Simulation summary

1. SnSi₂Ge₃ in P3m1, Sb_Sn, site fraction 1/4: PET-MAD-S 1.6 (machine-learned potential) energy of substitution 0.33 eV
2. BaCaTi₂O₆ (barium calcium titanium oxide) in Amm2, Cs_Ba, site fraction 1/4: DFT-PBEsol energy of substitution 5.42 eV
3. Ta₂AgAl₅ intermetallic in P4/mmm, Cu_Ag, site fraction 1/4: DFT-r2SCAN energy of substitution -0.96 eV
4. SnGeSi₂O₈ in Immm, Ta_Sn, site fraction 1/4: DFT (LDA) (remark: doubtful: it includes the strain energy of another functional's geometry) energy of substitution -3.23 eV
5. Ti₂AlN (titanium aluminum nitride) in P6₃/mmc, O_N, site fraction 1/8: DFT-PBE (remark: doubtful: it includes the strain energy of another functional's geometry) energy of substitution -1.22 eV
6. chalcopyrite AgGaS₂, Zn_Ga, site fraction 1/8: PET-OMat-S (machine-learned potential) energy of substitution 0.41 eV
7. TiCrCo₄ intermetallic in F4̄3m, Zr_Ti, site fraction 1/4: DFT-PBE energy of substitution -0.16 eV
8. ordered Zr₀.₂₅Ti₀.₇₅Si₂ in Amm2, Ga_Si (next to 4 Si and 4 Ti), site fraction 1/24: DFT-r2SCAN energy of substitution -0.07 eV